Calculated properties

We ran HSE06 (partly with r²SCAN force constants) + T-matrix on interstitial Al in zinc-blende BP in F-43m (charge +3) (remark: not checked against measurements; from a small supercell, whose images affect the defect strongly) and found that its lowest resonant phonon-scattering frequency (sharp or broad, from the scattering phase shifts) is 9.9 THz.
When the rupture of the Ti–N bond of TiF₃-NHTi(OH)₃ (a molecular model of the oxidised surface of titanium nitride) by the OH⁻ anion in water (3 additional explicit water molecules, 1 M etchant, hydrolysis) is calculated with ωB97M-V/SMD//B3LYP-D4 (remark: this method missed its lab check; includes the metal's uptake of water; the metal may hold too few waters; forms with a further bridge, which can be much lower, were left out), the Gibbs energy of the reactant complex relative to the separated reactants (25 °C) is -147.5 kJ/mol and the Gibbs energy of the product complex relative to the separated reactants (25 °C) is -193.1 kJ/mol.
We ran PBEsol ΔSCF on r²SCAN+rVV10 geometries on a C atom (bonded to 3 H and Si; one of 3 alike) of intact adsorbed SiMe3(OMe) on clean m-ZrO₂(1̄11) (surface coverage 0.75 nm⁻²) (remark: its lab check passed, but had no case like this; at best metastable, as a reacted form is lower) and found that its core-level C 1s binding energy (from the vacuum level of the adsorbate-free surface, calibrated to one measured line) is 290.09 eV.
When a Ga atom (with a share of the trapped electrons; neighbours O at 1.83, 1.90 and 1.90 Å; nearest metal In at 2.59 Å; 2.18 Å from the defect) at an O vacancy (charge 0; the missing O was bonded to 2 In, 1 Ga and 1 Zn; nearest metals In at 1.9 Å, Ga at 2.2 Å, Zn at 2.4 Å, In at 2.8 Å and Ga at 3.5 Å) in a-In–Ga–Zn–O with cation ratio In:Ga:Zn = 2:3:1 is calculated with r2SCAN (remark: such values missed their lab check; a learned potential made the glass), the quadrupole coupling C_Q of ⁷¹Ga is -16.1 MHz and the field-gradient asymmetry η is 0.34.
We ran LAK on r²SCAN geometries on an In atom (bonded to 5 O; 3.53 Å from the defect) at interstitial H (charge -1; as H on metal; nearest metals Ga at 1.5 Å, In at 2.0 Å, In at 2.8 Å, Ga at 3.1 Å and In at 3.5 Å) in amorphous In-Ga oxide (In:Ga = 1:1) (remark: such values missed their lab check, which had only other elements; a learned potential made the glass; usually not the lowest form at this charge) and found that its quadrupole coupling C_Q of ¹¹⁵In is 307 MHz.
We ran RPBE//r²SCAN+rVV10 on the reaction Zr* + 4 F* + 2 H2(g) → Zr vacancy + ZrH2F2(g) + 2 HF(g) at a top Zr atom (originally bonded to 6 F) on amorphous ZrF4 (1.39 nm² cell) (remark: r2SCAN+rVV10 missed its lab check on which materials etch; one site of one small amorphous model) and found that its overall reaction energy per atom removed is 5.68 eV.
We ran r2SCAN on Rh at the Σ7 (321)[1̄11] symmetric tilt grain boundary in bcc Mo (segregation site: most compressed Mo, boundary area per solute atom = 0.93 nm²) (remark: this method missed its lab check) and found that its segregation energy from a substitutional site in bulk Mo (negative if bound) is -1.22 eV.
We ran HSE06 ΔSCF on an O atom (bonded to 3 Al at 1.71 to 1.87 Å; 1.8 Å from the defect's centre; 1.5 Å into the amorphous Al2O3 from the interface) at an O vacancy with added 2 H (charge 0; 2.2 Å into the amorphous Al2O3 from the interface) in a stack of amorphous SiO₂ with an amorphous Al₂O₃ overlayer (remark: atoms' shifts narrowly missed their lab check; one small model of the interface) and found that its core-level O 1s binding-energy shift (relative to the mean line inside the amorphous Al2O3 without the defect) is -0.19 eV.
When an unsupported (001) nanosheet comprising 6 cationic layers of orthorhombic Pca21-HfO₂ (polar axis [001], substitutions of 2 F for one O, 1 per side per 26 Å², surfaces named by the polarization before relaxation) is calculated with r²SCAN on r²SCAN+rVV10 geometries (remark: not checked against measurements; the film left that phase as it relaxed, and what it became depends on the search; rough, as the bare film leaves this phase), the energy change from the bare film (per O replaced by 2 F, taking up HF and giving off H2O, negative if favorable) is -2.861 eV.
We ran HSE06 on r²SCAN+rVV10 geometries on tetragonal (P42/nmc) ZrO2 with Eu on 6.25% of the cation sites and compensating vacancies on 1.56% of the O sites (stress-free, one quasi-random Zr30Eu2O63 cell) (remark: the same calculation in r2SCAN+rVV10 missed its lab check) and found that its energy relative to the polar Pca21 phase is 6.2 meV per formula unit.
We ran PBEsol at r²SCAN's lattice on the C–B complex (C_N–B_Al) in 2H-aluminum nitride (Cs geometry, charge q = +2) and found that its mean distance from B to 2 N neighbours (for the defect's B) is 1.504 Å and its bond length C-B (at the defect) is 1.545 Å.
When a Ga dangling bond back-bonded to three N atoms near the interface of SiO₂ on the polar faces of Al₀.₂₅Ga₀.₇₅N (0.6 Å into the Al0.25Ga0.75N from interface 1, the metal face, (0001), of Al0.25Ga0.75N against SiO2, total charge 0, reaction: among the atoms of Ga• + HCl, a step that breaks Ga-Cl, Ga-H, Ga-O and Cl-H and forms Al-Cl and O-H) is calculated with r2SCAN (remark: one path at one site in one model; may include a change elsewhere in the stack; not checked against measurements), the energy of the initial state relative to the neutral dangling bond alone and HCl in the gas is -0.36 eV and the energy of the final state relative to the neutral dangling bond alone and HCl in the gas is -1.29 eV.